Computed values

Task: estimate the HSE06 result for KNaYb2Se4 in #187 (superlattice, 1/1 stacking).
Answer: directional harmonic mean hole mass ⟨1/mh*⟩⁻¹ 0.471 m₀

Task: estimate the PET-OMat-S (machine-learned potential) result for PdPtNi6 in #187 (superlattice, 1/1 stacking).
Answer: incompressibility 198 GPa

Q: What does LAK give for ordered Si0.5Ge0.5O2 in #82 (superlattice, 1/1 stacking)?
A: The electron effective mass m* is 0.50 m₀.

Task: estimate the PET-MAD-S 1.6 (machine-learned potential) result for Pt2Ge2TeSe in #4 (superlattice, 2/2 stacking).
Answer: Voigt–Reuss–Hill shear modulus 66.55 GPa, Hill-averaged Young's modulus 168.6 GPa, ω_max(Γ) of the simulation cell 234.2 cm⁻¹, Poisson's ratio (Hill) 0.267, polycrystalline longitudinal elastic wave velocity vl 4.488 km/s and transverse acoustic velocity vT in polycrystalline form 2.530 km/s

Q: What does rev-vdW-DF2 give for a freestanding sheet of NbS2H (parallel bilayer, S-on-H stacking) (remark: doubtful)?
A: The CBM depth below vacuum is 4.54 eV.

Q: What does rVV10 give for a sheet of VSe2H (two layers, parallel, Se over Se)?
A: The CBM depth below vacuum is 4.57 eV.

Q: What does PBEsol give for LiNbRuPb in F-43m?
A: The ΔHf is -0.11 eV/atom.

Task: estimate the BEEF-vdW result for Sr4NiCo3 in #25.
Answer: magnetization M 0.30 μB/atom

Task: estimate the PBEsol result for C15 NbCo2 in #227.
Answer: density of electronic states g(E) within roughly 0.4 eV on either side of the Fermi level 1.505 states/eV per atom

Task: estimate the r2SCAN result for Hf4C in #221.
Answer: density of electronic states g(E) within roughly 0.4 eV on either side of the Fermi level 1.128 states/eV per atom

Q: What does PBEsol give for C15 NbCr2 in Fd-3m?
A: The optical reflectivity at a wavelength of 589 nm is 66.24 %, the refractive index n (λ = 589 nm) is 4.860, the refractive index n (λ = 193 nm) is 0.895 and the absorption index k at 193 nm is 2.813.

Task: estimate the r2SCAN result for TaVPd in #99 (superlattice, 1/1 stacking).
Answer: density 12.12 g/cm^3, average nearest-neighbor distance ⟨dNN⟩ 2.664 Å, unit cell dimension a 3.169 Å, unit-cell parameter c 9.234 Å, mean Ta–neighbor distance (14 nearest neighbors) 2.905 Å and mean V–neighbor distance (14 nearest neighbors) 2.891 Å